Benchmark for HoBe13 (Fm-3c)

### Density
| source | value | notes |
|---|---|---|
| r2SCAN | 3.57 g/cm³ | calculated |
| lab | 3.51 g/cm³ | X-ray density |